Calculated properties

We ran LAK on r2SCAN geometries on an O atom (bonded to 1 In and 2 Ga; 2.42 Å from the defect) at an O vacancy (charge 0; the missing O was bonded to 3 In and 1 Ga; nearest metals In at 1.5 Å, In at 2.1 Å, Ga at 2.5 Å, In at 2.8 Å and Ga at 3.5 Å) in InGaZnO4 in the amorphous phase (remark: such values missed their lab check; a learned potential made the glass) and found that its ¹⁷O C_Q is -3.54 MHz.
When the reaction H(surface) + HBr(g) → Br(surface) + H2(g) on Si(110), H-capped at every top Si atom, with Br in place of 4.8 H per nm² (1.25 nm² slab cell) is calculated with RPBE//r2SCAN+rVV10 (remark: r2SCAN+rVV10 missed its lab check on metals), the mean differential reaction energy over the range from zero to this coverage is -0.48 eV and the mean energy of reaction for raising the coverage from 2.4 per nm² to this value is -0.39 eV.
We ran DFT (PBEsol) on anti-site disordering in tantalum disilicide (TaSi2) (space group No. 180) (long-range atomic order 0.90, ordered limit 1, random limit 0) and found that its density ρ is 9.06 g/cc and its volume change relative to the perfect crystal with the same number of lattice sites (uncertainty at least 0.5 percentage points) is 1.2 %.
When the reaction CH3OH* + I* → CH3O* + HI* on Mo(110) is calculated with harmonic transition-state theory on optB88-vdW//rev-vdW-DF2 (remark: the same calculation in rev-vdW-DF2 missed its lab check on barriers), the log₁₀(k1/s⁻¹), forward step, per site with θ = 1 for each adsorbed reactant, T = 200 °C is 0.7, the log₁₀(k1/s⁻¹), forward step, per site with θ = 1 for each adsorbed reactant, T = 300 °C is 2.7, the log₁₀(k1/s⁻¹), forward step, per site with θ = 1 for each adsorbed reactant, T = 400 °C is 4.1 and the log10 of the reverse rate constant in s⁻¹ at 300 °C, per site at unit coverages is 9.5.
We ran harmonic transition-state theory on rev-vdW-DF2 on the reaction Ti(N(CH3)2)2(NH)* → Ti(HN(CH3)2)(N(CH3)2)N* on N/Ti-terminated TiN(100) (remark: this method missed its lab check on barriers) and found that its log10 k_fwd (s⁻¹) at 200 °C is -5.2, its log10 k_fwd (s⁻¹) at 300 °C is -1.9, its log10 k_fwd (s⁻¹) at 400 °C is 0.3 and its base-10 logarithm of the reverse reaction rate constant in s⁻¹ at 300 °C is 7.2.
When diffusion of the Si self-interstitial along the coincidence interface of Si-terminated NiSi2(111) with Si-terminated 3C-SiC(111) (lattices matched 9:13 by surface cells, in-plane rotation 13.9°, SiC lattice strained to fit by 2.9% and 2.9%) is calculated with RPBE (remark: the same calculation in r2SCAN missed its lab check; an idealized interface; a path might leave an antisite behind), the Em along [-101] is 1.61 eV and the Em along [1-21] is 1.61 eV.
We ran r2SCAN ΔSCF on an oxygen vacancy (V_O) in cubic yttrium sesquioxide (space group No. 206) (charge +2, atom: Y with 5 O at 2.13 to 2.27 Å, 2.6 Å from the defect) (remark: such values missed their lab check, which had only other elements) and found that its Y 3d core-level shift relative to the same site in the perfect crystal is 0.73 eV, its Y 3d core-level binding energy shift relative to the average over Y sites in the perfect crystal is 0.71 eV, its initial-state term of ΔEB(Y 3d) (defective minus perfect crystal, same site) is 0.75 eV and its final-state contribution to the Y 3d core-level shift relative to the same site in the perfect crystal is -0.02 eV.
We ran r2SCAN+rVV10 on the reaction O-SiMe2(NMe2)* + O3 → O-SiMe(NMe2)(CH2-OOOH)* (oxidant's insertion; following O-H* + SiMe2(NMe2)2 → O-SiMe2(NMe2)* + HNMe2; the grafted Si is bonded to one O of the surface) on α-cristobalite SiO2(101) with 4.9 single silanols per nm² (1.63 nm² cell) (remark: an electron probably moves on adsorption; the surface has already gained unpaired spins) and found that its ΔZPE‡ (transition state minus adsorbed state) is -0.18 eV and its zero-point energy correction to the adsorption energy before reaction is 0.04 eV.
We ran r2SCAN+rVV10//rev-vdW-DF2 on the loss of one H atom from adsorbed AlHCl2 to the Ir(111) surface, leaving AlCl2* and H* (remark: the same calculation in rev-vdW-DF2 missed its lab check) and found that its transition-state level on the energy profile, with the gas-phase reactant as zero is -3.40 eV.
When an H atom (neighbours Ga at 1.64 Å (which has 3 O), Zn at 1.80 Å (4 O); nearest O at 2.60 and 2.60 Å) at an O vacancy holding one H (charge 0; as H on metal; the missing O was bonded to 1 In, 1 Ga and 1 Zn; nearest metals Zn at 1.9 Å, Ga at 1.9 Å, In at 2.2 Å, Ga at 3.3 Å and Ga at 3.8 Å) in amorphous In-Ga-Zn oxide (In:Ga:Zn = 3:2:1) is calculated with LAK on r2SCAN geometries (remark: not checked against measurements; a learned potential made the glass; this form is never the stable one in HSE06), the ¹H isotropic hyperfine coupling constant is 38.1 MHz, the ¹H A-tensor principal value (smallest by absolute value) is 36.3 MHz, the ¹H A-tensor principal value (middle by absolute value) is 36.5 MHz and the largest-magnitude principal value of the ¹H hyperfine tensor is 41.5 MHz.
When a self-supporting film (orientation (110), thickness 1.8 nm) of platinum (Pt) (space group No. 225) (thickness of 13 atomic planes) is calculated with RPBE on rescaled PBEsol geometries (remark: this method missed its lab check on elements' work functions), the Φ is 5.08 eV.
When C on O's site in MgO (space group Fm-3m) (in its lowest form at each charge) is calculated with hybrid DFT (HSE06) (remark: the supercell may bias an open shell's anisotropy; not checked against measurements), the P_min (q = 0), lowest principal value of the elastic dipole tensor Pij (P > 0 for expansion) is 4.7 eV, the second-largest principal component of the elastic dipole tensor for charge state 0 (positive if the defect expands the lattice) is 4.7 eV and the largest principal value of the elastic dipole tensor in charge state 0 (positive for lattice expansion) is 11.9 eV.